CaNi2SiAs (No. 107) by r2SCAN -> unscreened free-carrier plasma energy ħω_p 4.44 eV, minimum Drude plasma frequency over polarization directions 4.18 eV, energy of the lowest plasmon mode 1.97 eV, width of the transparent window on the high-energy side of the plasmon 0.00 eV, solar absorptivity of the opaque material 47 %, light transmittance τ_v of a 10 nm layer 42 %
Ba4Rh2Ag5 (No. 10) by r2SCAN -> unscreened free-carrier plasma energy ħω_p 2.94 eV, minimum Drude plasma frequency over polarization directions 2.37 eV, energy of the lowest plasmon mode 7.94 eV, solar absorptivity of the opaque material 50 %, light transmittance τ_v of a 10 nm layer 34 %, width of the hyperbolic frequency range 0.00 eV
Y3Mg3PdCuAu (No. 174) by r2SCAN -> unscreened free-carrier plasma energy ħω_p 3.91 eV, minimum Drude plasma frequency over polarization directions 3.31 eV, energy of the lowest plasmon mode 11.72 eV, plasmonic quality factor −ε_1/ε_2 at 633 nm 0.56, solar absorptivity of the opaque material 34 %, light transmittance τ_v of a 10 nm layer 29 %
CuAu6In (Amm2) by r2SCAN -> unscreened free-carrier plasma energy ħω_p 7.35 eV, minimum Drude plasma frequency over polarization directions 7.15 eV, plasmonic quality factor −ε_1/ε_2 at 633 nm 1.5, solar absorptivity of the opaque material 21 %, light transmittance τ_v of a 10 nm layer 40 %, width of the hyperbolic frequency range 0.00 eV
Ca2Ni3 (No. 64) by r2SCAN -> unscreened free-carrier plasma energy ħω_p 2.83 eV, minimum Drude plasma frequency over polarization directions 2.00 eV, energy of the lowest plasmon mode 8.41 eV, plasmonic quality factor −ε_1/ε_2 at 633 nm 0.06, solar absorptivity of the opaque material 44 %, light transmittance τ_v of a 10 nm layer 27 %
MoCrNi2 (I4/mmm) by r2SCAN -> unscreened free-carrier plasma energy ħω_p 3.13 eV, minimum Drude plasma frequency over polarization directions 2.96 eV, energy of the lowest plasmon mode 15.18 eV, plasmonic quality factor −ε_1/ε_2 at 633 nm 0.04, solar absorptivity of the opaque material 35 %, light transmittance τ_v of a 10 nm layer 11 %
Zr2SeS2 (No. 12) by r2SCAN -> unscreened free-carrier plasma energy ħω_p 3.64 eV, minimum Drude plasma frequency over polarization directions 3.03 eV, energy of the lowest plasmon mode 19.75 eV, plasmonic quality factor −ε_1/ε_2 at 633 nm 0.24, solar absorptivity of the opaque material 56 %, light transmittance τ_v of a 10 nm layer 64 %
La12Ni6Sn (No. 204) by r2SCAN -> unscreened free-carrier plasma energy ħω_p 2.05 eV, energy of the lowest plasmon mode 10.91 eV, plasmonic quality factor −ε_1/ε_2 at 633 nm 0.21, solar absorptivity of the opaque material 39 %, light transmittance τ_v of a 10 nm layer 27 %, mean imaginary dielectric constant ε₂ due to interband transitions at wavelengths of 800 to 2500 nm 46